At the DFT (PBEsol) level, Sr on In's site in zinc-blende InP (F-43m) (charge -1) shows a Sr–P distance to the 4 nearest P neighbors of 2.81 Å and a harmonic strontium–phosphorus stretch constant for the 4 closest phosphorus atoms of 5.1 eV/Å².